Simulation summary

## GdVO₂(SeO₃)₂ (P2₁/m)
r²SCAN shifted to the HSE06 gap results
lowest photon energy with direct absorption coefficient α_dir ≥ 1 μm⁻¹: 2.75 eV
theoretical absorption onset relative to the band gap: 0.00 eV
lowest photon energy with direct absorption coefficient α_dir ≥ 10 μm⁻¹: 3.14 eV
direct absorption coefficient at 589 nm: 0.00 per μm
ideal solar cell efficiency for a 0.5 μm thick absorber with direct absorption only: 7.8 %

## C₁₈H₁₀CuN₄O₄ (P1̄)
r²SCAN+rVV10 shifted to the HSE06 gap results
lowest photon energy with direct absorption coefficient α_dir ≥ 1 μm⁻¹: 3.61 eV
theoretical absorption onset relative to the band gap: 0.05 eV
lowest photon energy with direct absorption coefficient α_dir ≥ 10 μm⁻¹: 4.95 eV
direct absorption coefficient at 589 nm: 0.00 per μm
ideal solar cell efficiency for a 0.5 μm thick absorber with direct absorption only: 0.7 %

## beta-Cu₂P₂O₇
r²SCAN shifted to the HSE06 gap results
lowest photon energy with direct absorption coefficient α_dir ≥ 1 μm⁻¹: 4.34 eV
theoretical absorption onset relative to the band gap: 0.09 eV
lowest photon energy with direct absorption coefficient α_dir ≥ 10 μm⁻¹: 4.63 eV
direct absorption coefficient at 589 nm: 0.00 per μm
ideal solar cell efficiency for a 0.5 μm thick absorber with direct absorption only: 0.0 %

## BaCu₂Ge₃O₉·H₂O (Cmcm)
r²SCAN shifted to the HSE06 gap results
lowest photon energy with direct absorption coefficient α_dir ≥ 1 μm⁻¹: 3.78 eV
theoretical absorption onset relative to the band gap: 0.04 eV
lowest photon energy with direct absorption coefficient α_dir ≥ 10 μm⁻¹: 4.93 eV
direct absorption coefficient at 589 nm: 0.00 per μm
ideal solar cell efficiency for a 0.5 μm thick absorber with direct absorption only: 0.3 %

## K₃CaMn₂Cl₉ (P3̄m1)
r²SCAN+U+rVV10 shifted to the HSE06 gap results
lowest photon energy with direct absorption coefficient α_dir ≥ 1 μm⁻¹: 5.76 eV
theoretical absorption onset relative to the band gap: 0.06 eV
lowest photon energy with direct absorption coefficient α_dir ≥ 10 μm⁻¹: 6.16 eV
direct absorption coefficient at 589 nm: 0.00 per μm
ideal solar cell efficiency for a 0.5 μm thick absorber with direct absorption only: 0.0 %

## C₁₆H₈F₆O₂ (P2₁/c)
r²SCAN+rVV10 shifted to the HSE06 gap results
lowest photon energy with direct absorption coefficient α_dir ≥ 1 μm⁻¹: 3.59 eV
theoretical absorption onset relative to the band gap: 0.49 eV
lowest photon energy with direct absorption coefficient α_dir ≥ 10 μm⁻¹: 3.59 eV
direct absorption coefficient at 589 nm: 0.00 per μm
ideal solar cell efficiency for a 0.5 μm thick absorber with direct absorption only: 0.8 %

## LiBaYS₃ (Cmcm)
r²SCAN shifted to the HSE06 gap results
lowest photon energy with direct absorption coefficient α_dir ≥ 1 μm⁻¹: 3.31 eV
theoretical absorption onset relative to the band gap: 0.54 eV
lowest photon energy with direct absorption coefficient α_dir ≥ 10 μm⁻¹: 4.31 eV
direct absorption coefficient at 589 nm: 0.00 per μm
ideal solar cell efficiency for a 0.5 μm thick absorber with direct absorption only: 2.1 %

## LuTiO₃Br (C2/m)
r²SCAN shifted to the HSE06 gap results
lowest photon energy with direct absorption coefficient α_dir ≥ 1 μm⁻¹: 4.19 eV
theoretical absorption onset relative to the band gap: 0.03 eV
lowest photon energy with direct absorption coefficient α_dir ≥ 10 μm⁻¹: 4.93 eV
direct absorption coefficient at 589 nm: 0.00 per μm
ideal solar cell efficiency for a 0.5 μm thick absorber with direct absorption only: 0.0 %

## Rb₃La₂BiSe₆ (C2/m)
r²SCAN+rVV10 shifted to the HSE06 gap results
lowest photon energy with direct absorption coefficient α_dir ≥ 1 μm⁻¹: 3.50 eV
theoretical absorption onset relative to the band gap: 0.21 eV
lowest photon energy with direct absorption coefficient α_dir ≥ 10 μm⁻¹: 3.56 eV
direct absorption coefficient at 589 nm: 0.00 per μm
ideal solar cell efficiency for a 0.5 μm thick absorber with direct absorption only: 1.2 %

## olivine LiScGeO₄
r²SCAN shifted to the HSE06 gap results
lowest photon energy with direct absorption coefficient α_dir ≥ 1 μm⁻¹: 6.14 eV
theoretical absorption onset relative to the band gap: 0.18 eV
lowest photon energy with direct absorption coefficient α_dir ≥ 10 μm⁻¹: 6.58 eV
direct absorption coefficient at 589 nm: 0.00 per μm
ideal solar cell efficiency for a 0.5 μm thick absorber with direct absorption only: 0.0 %

## LiUO2(AsO4)·4H2O (P4/n)
r²SCAN+rVV10 shifted to the HSE06 gap results
lowest photon energy with direct absorption coefficient α_dir ≥ 1 μm⁻¹: 5.34 eV
theoretical absorption onset relative to the band gap: 0.32 eV
lowest photon energy with direct absorption coefficient α_dir ≥ 10 μm⁻¹: 6.00 eV
direct absorption coefficient at 589 nm: 0.00 per μm
ideal solar cell efficiency for a 0.5 μm thick absorber with direct absorption only: 0.0 %

## KCuPu2Cl8 (P-1)
r²SCAN+rVV10 shifted to the HSE06 gap results
lowest photon energy with direct absorption coefficient α_dir ≥ 1 μm⁻¹: 2.83 eV
theoretical absorption onset relative to the band gap: 0.07 eV
lowest photon energy with direct absorption coefficient α_dir ≥ 10 μm⁻¹: 3.63 eV
direct absorption coefficient at 589 nm: 0.00 per μm
ideal solar cell efficiency for a 0.5 μm thick absorber with direct absorption only: 6.4 %

## LiMn₃F₇ (Cmcm)
r²SCAN+U shifted to the HSE06 gap results
lowest photon energy with direct absorption coefficient α_dir ≥ 1 μm⁻¹: 6.01 eV
theoretical absorption onset relative to the band gap: 0.97 eV
lowest photon energy with direct absorption coefficient α_dir ≥ 10 μm⁻¹: 7.67 eV
direct absorption coefficient at 589 nm: 0.00 per μm
ideal solar cell efficiency for a 0.5 μm thick absorber with direct absorption only: 0.0 %

## La₂FeSnO₆ (R3̄)
r²SCAN+U shifted to the HSE06 gap results
lowest photon energy with direct absorption coefficient α_dir ≥ 1 μm⁻¹: 3.62 eV
theoretical absorption onset relative to the band gap: 0.60 eV
lowest photon energy with direct absorption coefficient α_dir ≥ 10 μm⁻¹: 4.86 eV
direct absorption coefficient at 589 nm: 0.00 per μm
ideal solar cell efficiency for a 0.5 μm thick absorber with direct absorption only: 1.3 %

## AcScGa2O6 (R-3)
r²SCAN shifted to the HSE06 gap results
lowest photon energy with direct absorption coefficient α_dir ≥ 1 μm⁻¹: 4.97 eV
theoretical absorption onset relative to the band gap: 0.09 eV
lowest photon energy with direct absorption coefficient α_dir ≥ 10 μm⁻¹: 5.97 eV
direct absorption coefficient at 589 nm: 0.00 per μm
ideal solar cell efficiency for a 0.5 μm thick absorber with direct absorption only: 0.0 %

## RbMoO₃(IO₃) (Pna2₁)
r²SCAN shifted to the HSE06 gap results
lowest photon energy with direct absorption coefficient α_dir ≥ 1 μm⁻¹: 3.83 eV
theoretical absorption onset relative to the band gap: 0.07 eV
lowest photon energy with direct absorption coefficient α_dir ≥ 10 μm⁻¹: 4.36 eV
direct absorption coefficient at 589 nm: 0.00 per μm
ideal solar cell efficiency for a 0.5 μm thick absorber with direct absorption only: 0.2 %

## C₁₂S₂Cl₁₀ (C2/c)
r²SCAN+rVV10 shifted to the HSE06 gap results
lowest photon energy with direct absorption coefficient α_dir ≥ 1 μm⁻¹: 3.64 eV
theoretical absorption onset relative to the band gap: 0.12 eV
lowest photon energy with direct absorption coefficient α_dir ≥ 10 μm⁻¹: 3.71 eV
direct absorption coefficient at 589 nm: 0.00 per μm
ideal solar cell efficiency for a 0.5 μm thick absorber with direct absorption only: 0.7 %

## MgCN₂ (Pnma)
r²SCAN shifted to the HSE06 gap results
lowest photon energy with direct absorption coefficient α_dir ≥ 1 μm⁻¹: 6.17 eV
theoretical absorption onset relative to the band gap: 0.44 eV
lowest photon energy with direct absorption coefficient α_dir ≥ 10 μm⁻¹: 6.83 eV
direct absorption coefficient at 589 nm: 0.00 per μm
ideal solar cell efficiency for a 0.5 μm thick absorber with direct absorption only: 0.0 %

## ZnNpO₄ (Cmmm)
r²SCAN shifted to the HSE06 gap results
lowest photon energy with direct absorption coefficient α_dir ≥ 1 μm⁻¹: 3.92 eV
theoretical absorption onset relative to the band gap: 0.81 eV
lowest photon energy with direct absorption coefficient α_dir ≥ 10 μm⁻¹: 4.00 eV
direct absorption coefficient at 589 nm: 0.00 per μm
ideal solar cell efficiency for a 0.5 μm thick absorber with direct absorption only: 0.5 %

## NiSbBO₅ (C2/c)
r²SCAN+U shifted to the HSE06 gap results
lowest photon energy with direct absorption coefficient α_dir ≥ 1 μm⁻¹: 4.72 eV
theoretical absorption onset relative to the band gap: 0.08 eV
lowest photon energy with direct absorption coefficient α_dir ≥ 10 μm⁻¹: 4.93 eV
direct absorption coefficient at 589 nm: 0.00 per μm
ideal solar cell efficiency for a 0.5 μm thick absorber with direct absorption only: 0.0 %

## C₇H₇N₃O₆ (P1̄)
r²SCAN+rVV10 shifted to the HSE06 gap results
lowest photon energy with direct absorption coefficient α_dir ≥ 1 μm⁻¹: 3.42 eV
theoretical absorption onset relative to the band gap: 0.02 eV
lowest photon energy with direct absorption coefficient α_dir ≥ 10 μm⁻¹: 3.57 eV
direct absorption coefficient at 589 nm: 0.00 per μm
ideal solar cell efficiency for a 0.5 μm thick absorber with direct absorption only: 1.6 %

## C₁₅H₁₄N₄O (P2₁)
r²SCAN+rVV10 shifted to the HSE06 gap results
lowest photon energy with direct absorption coefficient α_dir ≥ 1 μm⁻¹: 3.39 eV
theoretical absorption onset relative to the band gap: 0.05 eV
lowest photon energy with direct absorption coefficient α_dir ≥ 10 μm⁻¹: 3.51 eV
direct absorption coefficient at 589 nm: 0.00 per μm
ideal solar cell efficiency for a 0.5 μm thick absorber with direct absorption only: 1.7 %

## Na₂TlAlO₄ (I4̄)
r²SCAN shifted to the HSE06 gap results
lowest photon energy with direct absorption coefficient α_dir ≥ 1 μm⁻¹: 3.40 eV
theoretical absorption onset relative to the band gap: 0.35 eV
lowest photon energy with direct absorption coefficient α_dir ≥ 10 μm⁻¹: 3.73 eV
direct absorption coefficient at 589 nm: 0.00 per μm
ideal solar cell efficiency for a 0.5 μm thick absorber with direct absorption only: 1.5 %

## Ca2Ge7O16 (P-4b2)
r²SCAN shifted to the HSE06 gap results
lowest photon energy with direct absorption coefficient α_dir ≥ 1 μm⁻¹: 5.20 eV
theoretical absorption onset relative to the band gap: 0.15 eV
lowest photon energy with direct absorption coefficient α_dir ≥ 10 μm⁻¹: 6.29 eV
direct absorption coefficient at 589 nm: 0.00 per μm
ideal solar cell efficiency for a 0.5 μm thick absorber with direct absorption only: 0.0 %

## Cs3P2Cl9 (P-3m1)
r²SCAN+rVV10 shifted to the HSE06 gap results
lowest photon energy with direct absorption coefficient α_dir ≥ 1 μm⁻¹: 2.84 eV
theoretical absorption onset relative to the band gap: 0.10 eV
lowest photon energy with direct absorption coefficient α_dir ≥ 10 μm⁻¹: 3.10 eV
direct absorption coefficient at 589 nm: 0.00 per μm
ideal solar cell efficiency for a 0.5 μm thick absorber with direct absorption only: 6.1 %

## CuWO₄ (P1̄)
r²SCAN shifted to the HSE06 gap results
lowest photon energy with direct absorption coefficient α_dir ≥ 1 μm⁻¹: 3.85 eV
theoretical absorption onset relative to the band gap: 0.16 eV
lowest photon energy with direct absorption coefficient α_dir ≥ 10 μm⁻¹: 3.92 eV
direct absorption coefficient at 589 nm: 0.00 per μm
ideal solar cell efficiency for a 0.5 μm thick absorber with direct absorption only: 0.2 %

## C₆H₁₆N₆O₁₀Zn (C2/c)
r²SCAN+rVV10 shifted to the HSE06 gap results
lowest photon energy with direct absorption coefficient α_dir ≥ 1 μm⁻¹: 5.40 eV
theoretical absorption onset relative to the band gap: 0.23 eV
lowest photon energy with direct absorption coefficient α_dir ≥ 10 μm⁻¹: 6.76 eV
direct absorption coefficient at 589 nm: 0.00 per μm
ideal solar cell efficiency for a 0.5 μm thick absorber with direct absorption only: 0.0 %

## C16H20O2 (P-1)
r²SCAN+rVV10 shifted to the HSE06 gap results
lowest photon energy with direct absorption coefficient α_dir ≥ 1 μm⁻¹: 3.82 eV
theoretical absorption onset relative to the band gap: 0.07 eV
lowest photon energy with direct absorption coefficient α_dir ≥ 10 μm⁻¹: 3.82 eV
direct absorption coefficient at 589 nm: 0.00 per μm
ideal solar cell efficiency for a 0.5 μm thick absorber with direct absorption only: 0.2 %

## AlSnAsO6 (P-31c)
r²SCAN shifted to the HSE06 gap results
lowest photon energy with direct absorption coefficient α_dir ≥ 1 μm⁻¹: 3.85 eV
theoretical absorption onset relative to the band gap: 0.13 eV
lowest photon energy with direct absorption coefficient α_dir ≥ 10 μm⁻¹: 6.25 eV
direct absorption coefficient at 589 nm: 0.00 per μm
ideal solar cell efficiency for a 0.5 μm thick absorber with direct absorption only: 0.2 %

## KNiPO4 (R-3)
r²SCAN+U shifted to the HSE06 gap results
lowest photon energy with direct absorption coefficient α_dir ≥ 1 μm⁻¹: 5.58 eV
theoretical absorption onset relative to the band gap: 0.00 eV
lowest photon energy with direct absorption coefficient α_dir ≥ 10 μm⁻¹: 5.74 eV
direct absorption coefficient at 589 nm: 0.00 per μm
ideal solar cell efficiency for a 0.5 μm thick absorber with direct absorption only: 0.0 %

## CaScInCl₆ (P3̄1c)
r²SCAN+rVV10 shifted to the HSE06 gap results
lowest photon energy with direct absorption coefficient α_dir ≥ 1 μm⁻¹: 3.79 eV
theoretical absorption onset relative to the band gap: 0.24 eV
lowest photon energy with direct absorption coefficient α_dir ≥ 10 μm⁻¹: 3.94 eV
direct absorption coefficient at 589 nm: 0.00 per μm
ideal solar cell efficiency for a 0.5 μm thick absorber with direct absorption only: 0.3 %

## Ba₂YCo₂F₁₁ (P3₂)
r²SCAN+U shifted to the HSE06 gap results
lowest photon energy with direct absorption coefficient α_dir ≥ 1 μm⁻¹: 6.20 eV
theoretical absorption onset relative to the band gap: 1.16 eV
lowest photon energy with direct absorption coefficient α_dir ≥ 10 μm⁻¹: 8.42 eV
direct absorption coefficient at 589 nm: 0.00 per μm
ideal solar cell efficiency for a 0.5 μm thick absorber with direct absorption only: 0.0 %